DFT results

DFT (LDA) gives ZrIr2Zn (P4/mmm) a heat of formation of -0.68 eV per atom. mBEEF predicts that CdMg4S2Se3 (Imm2) has a heat of formation of -1.35 eV per atom.